Simulation summary

## Hf2MnO3 (space group P-62c, no. 190)
DFT (PBEsol) results
heat of formation: -2.18 eV/atom

## VIrCuGa (space group F-43m, no. 216)
HSE06 hybrid DFT results
remark: doubtful: it includes the strain energy of another functional's geometry
heat of formation: -0.42 eV/atom

## Mg3Zn2Sn (space group P4/mmm, no. 123)
BEEF-vdW results
remark: doubtful: it includes the strain energy of another functional's geometry
heat of formation: -0.06 eV/atom

## Rh7Al3 (space group C2/m, no. 12)
r2SCAN meta-GGA results
heat of formation: -0.62 eV/atom

## Nb3CoRu2Si3 (space group Amm2, no. 38)
RPA@PBEsol results
remark: doubtful: it includes the strain energy of another functional's geometry
heat of formation: -0.62 eV/atom

## thortveitite-type Cd2V2O7
SCAN results
remark: doubtful: it includes the strain energy of another functional's geometry
heat of formation: -2.18 eV/atom

## CsY2Br7 (space group Cmmm, no. 65)
HSE06 hybrid DFT results
heat of formation: -2.12 eV/atom

## CoCu (space group P4/nmm, no. 129)
DFT (PBEsol) results
heat of formation: 0.11 eV/atom

## Ru2Cu7Al3 (space group P3m1)
rev-vdW-DF2 results
heat of formation: -0.13 eV/atom

## BeZn3Te4 (space group I-42m)
r²SCAN+D3(BJ) results
heat of formation: -0.50 eV/atom

## Sc2CF2 (space group P-3m1, no. 164)
r²SCAN+D3(BJ) results
heat of formation: -2.75 eV/atom

## Sc8SnSiGe2S4 (space group C2/m, no. 12)
TM results
remark: doubtful: it includes the strain energy of another functional's geometry
heat of formation: -1.35 eV/atom